Calculations on a zinc substitutional on palladium (site 2 of 5) in MnPd$_{14}$Ga (space group P4/mmm, no. 123) (1 in 28) with r2SCAN yield a density of electronic states g(E) within roughly 0.4 eV on either side of the Fermi level of 0.937 states/eV per atom, a spin polarisation near the Fermi level of -11.58 % and a maximum local spin moment of 4.134 μ_B.